| formula | symmetry | functional | fractional change in magnetic moment per fractional change in volume | inverse volume compressibility [GPa] |
|---|---|---|---|---|
| FeNaGe2O6 pyroxene | - | r²SCAN+U | 0.04 | 85.3 |
| InBa4N | No. 63 | r²SCAN+rVV10 | 3.65 | 12.7 |
| IrAgBa2O6 | No. 225 | r2SCAN | -2.22 | 105 |
| Ir6V7 | No. 166 | r2SCAN | 2.88 | 246 |
| SnCoSc | No. 62 | r2SCAN | 1.87 | 86.6 |
| Al8Fe4Ca | No. 139 | r2SCAN | 1.68 | 100 |
| NiPt2Ge | No. 140 | r2SCAN | 2.19 | 210 |
| Y4RuBi | C2/c | r2SCAN | 3.35 | 46.6 |
| MnCo2Zn2 | R-3m | r2SCAN | 0.63 | 139 |
| Pt2Pd5Fe2 | No. 12 | r2SCAN | 0.22 | 198 |
| MnCu4Au5 | P4/mmm | r2SCAN | 0.29 | 146 |
| AuLa5 | No. 123 | r2SCAN | 1.10 | 33.2 |
| NiCo2O4 | Imma | r²SCAN+U | 0.85 | 205 |
| Ti2Sr2O5 | No. 12 | r²SCAN+U | 1.07 | 122 |
| RuCo3V2 | No. 65 | r2SCAN | 2.60 | 206 |
| Ga3FeSc3Ge2 | No. 189 | r2SCAN | 2.73 | 97.8 |